DFT results

| Compound | Space group | Functional | Remark | Formation energy [eV per atom] |
|---|---|---|---|---|
| VW2CN2 | P3m1 | rSCAN | doubtful: it includes the strain energy of another functional's geometry | -0.6 |
| YTi3N4 | Pm-3m | rSCAN | doubtful: it includes the strain energy of another functional's geometry | -1.7 |
| ScBa2TaO6 | Amm2 | AM05 | doubtful: it includes the strain energy of another functional's geometry | -3.1 |
| MoReS4 | P-6m2 | SevenNet-l3i5 (machine-learned potential) | doubtful: it includes the strain energy of another functional's geometry | -0.6 |
| Sb4O4SeTe | C2/m | DFT (PBE) | - | -0.8 |
| HgSnSTe | Amm2 | rev-vdW-DF2 | - | -0.2 |
| barium calcium tantalate | P-3m1 | DFT (PBEsol) | - | -3.1 |
| AlB2N2P | Cm | DFT-LDA | - | -0.8 |
| YGaAl2O6 | Cm | RPBE | doubtful: it includes the strain energy of another functional's geometry | -2.6 |
| MoNbS4 | P-6m2 | DFT (r2SCAN) | doubtful: it includes the strain energy of another functional's geometry | -1.1 |
| SrCd2Sb2 | P-3m1 | DFT (PBE) | - | -0.5 |
| TiSiC2 | P6_3mc | RPBE | doubtful: it includes the strain energy of another functional's geometry | -0.1 |
| In6Sn | C2/m | DFT (PBEsol) | - | 0.0 |
| Au3Pd4Sn2 | P-3m1 | SCAN | - | -0.1 |
| MnCo3PbGa3 | R3 | optB88-vdW | doubtful: it includes the strain energy of another functional's geometry | 0.1 |
| Hf2Ta3N5 | R-3m | MACE-MPA-0 (machine-learned potential) | - | -1.3 |
| LiTa3O8 | Pmmn | DFT (PBE) | doubtful: it includes the strain energy of another functional's geometry | -2.8 |
| CsKH6PbO6 | R3 | DFT (PBE) | - | -1.1 |
| TaGe2Sb | P3m1 | DFT-LDA | doubtful: it includes the strain energy of another functional's geometry | 0.3 |
| Y2ScInN4 | R3m | PET-OMat-S (machine-learned potential) | - | -1.3 |
| Ba3Al2Si2 | Immm | vdW-DF-C09 | - | -0.5 |
| KScTi2O6 | Pmm2 | SevenNet-l3i5 (machine-learned potential) | - | -3.0 |
| cesium tetraiodomercurate | P2_1 | DFT-LDA | doubtful: it includes the strain energy of another functional's geometry | -1.4 |
| K3CoNiO4 | Cmcm | PBE+U | - | -1.4 |
| TeCrO6 | Pm | DFT (PBE) | doubtful: it includes the strain energy of another functional's geometry | -0.8 |
| InGaO3 | R32 | SevenNet-l3i5 (machine-learned potential) | - | -1.7 |
| LaLuNb2O8 | I-4 | AM05 | - | -3.2 |
| InAl2As2Sb | Imm2 | DFT (PBEsol) | - | -0.2 |
| magnesium silicon nitride | P-6m2 | PBE+D3(BJ) | - | 0.4 |
| Ba2AlSbO6 | P4/mmm | DFT (PBEsol) | - | -2.5 |
| GdRuGa3 | Pm-3m | PBE+U | - | -0.5 |
| SbB5N6 | P-6m2 | LAK | doubtful: it includes the strain energy of another functional's geometry | 0.7 |